{"compound": "Gd2GeO5", "space_group": "No. 62", "method": "DFT (r2SCAN)", "hole effective mass along the b axis [m₀]": 2.5, "hole effective mass along the c axis [m₀]": 5.5}
{"compound": "Tl2PdF8", "space_group": "No. 12", "method": "DFT (r2SCAN)", "hole effective mass along the c axis [m₀]": 2.1, "effective mass of holes normal to the (100) plane [m₀]": 36}
{"compound": "CsTlTeF6", "space_group": "P3", "method": "DFT (r2SCAN)", "hole effective mass mh* in the (001) plane [m₀]": 1.8, "hole effective mass along the c axis [m₀]": 3.3}
{"compound": "K5NaF6", "space_group": "No. 12", "method": "DFT (r2SCAN)", "hole effective mass along a direction 11° from [10−1] [m₀]": 7.8, "hole effective mass along a direction 11° from [101] [m₀]": 9.1, "hole effective mass along the b axis [m₀]": 9.5}